formula, space group, system, functional, remark, result
BaHOBr, P6₃mc, -, DFT-r2SCAN, doubtful: two programs disagree under PBEsol, hole mass (harmonic mean over directions) 1.998 m_e
lanthanum zirconium oxide (La₂Zr₂O₇), Fd3̄m, -1% isotropic strain within the (001) plane, DFT-r2SCAN, doubtful, hole mass (harmonic mean over directions) 0.833 m_e
NaAlGeSe₄, I4̄, -, mBEEF, doubtful: it relaxed to a cell whose proportions differ from the given one's by over 8%, hole mass (harmonic mean over directions) 1.667 m_e
Cs₅AuO₂Te, P4/mmm, -, SCAN+rVV10, doubtful, hole mass (harmonic mean over directions) 1.919 m_e
calcium thioaluminate (CaAl₂S₄), I422, -, DFT-PBEsol, doubtful, hole mass (harmonic mean over directions) 1.090 m_e
tetragonal calcium titanium trioxide, -, -, SOGGA11, -, hole mass (harmonic mean over directions) 1.930 m_e
Mg₄HgPbSe₄Te₂, Cm, -1.5% isotropic strain within the (010) plane, DFT-PBEsol, -, "hole mass (harmonic mean over directions) 1.146 m_e; energy relative to the unstrained cell 1.408 meV/atom; mean in-plane stress, positive in tension -0.464 GPa"
Cs₂K₂CdAsP, R3̄m, "R3̄m chemical order, 100% hetero-pairs", DFT-r2SCAN, -, hole mass (harmonic mean over directions) 1.452 m_e; energy relative to the R3m order -0.068 meV/atom